Simulation summary

## orthorhombic Hf2SrCaO6 (Amm2, No. 38)
DFT (PBEsol) results
mean electron mass: 0.71 m_e

## trigonal ZnHg3Cd2Te6 (P3m1, No. 156), P3m1 ordering, 10% unlike pairs
hybrid DFT (HSE06) results
remark: doubtful: it includes the strain energy of another functional's geometry
energy relative to the P3m1 order with 20% unlike pairs: 0.508 meV/atom

## trigonal PtSn3Se8 (P-3m1, No. 164)
rVV10 results
shear modulus (Hill average): 18.01 GPa
Young's modulus (Hill average): 46.89 GPa
elastic constant C11: 104.2 GPa
elastic constant C12: 36.22 GPa
elastic constant C13: 25.02 GPa
elastic constant C33: 34.43 GPa

## C54-TiSi2, biaxial ε_∥ = +2.25%, (001) plane
MS2 results
density of states within about 0.2 eV of the Fermi level: 0.354 states/eV per atom

## hexagonal WSi2 (P6422, No. 181)
DFT (PBE) results
density: 9.731 g/cm³
mean distance to the nearest neighbour: 2.581 Å
lattice constant a: 4.619 Å
lattice constant c: 6.650 Å
mean distance from the W site to its 10 nearest neighbours: 2.637 Å
measured: density 10.12 g/cm³ (CrSi2 type (C40), X-ray density), a = 4.614, c = 6.414 Å (hexagonal)

## rhombohedral Rh2MnCa7O12 (R32, No. 155)
PBE+U results
volume: 13 Å³/atom

## tetragonal GaBP2 (P-4m2, No. 115)
DFT (r2SCAN) results
volume: 16 Å³/atom

## rhombohedral Ta2LiKO6 (R32, No. 155), at 4 GPa
DFT (PBEsol) results
volume: 12 Å³/atom

## RuNi2Cu2 (C2/m), +1.5% biaxial strain in the (100) plane
DFT (PBEsol) results
longest distance from Ni to its first shell of neighbours: 2.641 Å
strain normal to the (100) plane: -1.880 %

## Pt10Zn3Sn3 (Amm2), +2.4% biaxial strain in the (100) plane
SevenNet-0 (machine-learned potential) results
energy relative to the unstrained cell: 4.918 meV/atom
mean in-plane stress, positive in tension: 1.930 GPa

## monoclinic Zn2Mg2Se3Te (Cm, No. 8)
revPBE results
mean electron mass: 0.14 m_e

## monoclinic VNbO5 (Cm, No. 8), biaxial ε_∥ = -0.8%, (001) plane
DFT (PBEsol) results
volume: 13 Å³/atom

## tetragonal Al2RhCo (P4/mmm, No. 123)
DFT (PBE) results
lowest optical phonon at the zone centre (negative if imaginary): 164.2 cm⁻¹

## CdMnCl4, sheet
DFT (PBEsol) results
largest spin moment on one atom: 4.430 μB

## tetragonal NbTaLi2O6 (P4/m, No. 83), at 6 GPa
DFT (PBE) results
mean electron mass: 0.46 m_e

## monoclinic Zn5Mg3O8 (Pm, No. 6)
PBEsol+D3 results
remark: doubtful: the differences between the cells may be largely numerical noise or rounding
mean electron mass: 0.24 m_e